crystal  case  method  remark  electronic adsorption energy ΔE_ads, exothermic negative [eV]
AlMe2Cl adsorbed on hydroxylated monoclinic HfO2(-111), with 2.3 terminal OH and 2.3 bridging OH per nm²  coverage 0.76 per nm², intact  RPBE-D3//r2SCAN+rVV10  not checked against measurements; counts from the monomer, though the vapour can be largely dimers  -1.95
SiHMe3 adsorbed on bare α-quartz SiO2(0001), closed by siloxane bridges  coverage 0.70 per nm², intact  ωB97M-V//r2SCAN+rVV10  not checked against measurements  -0.33